Calculations on Lu12AsPS8 (Amm2) with DFT-r2SCAN (remark: doubtful: the cell and its end members may not have kept one structure) yield an enthalpy of mixing ΔH_mix from the Cmcm end members Lu₆AsS₄ and Lu₆PS₄ of 0.227 meV per atom.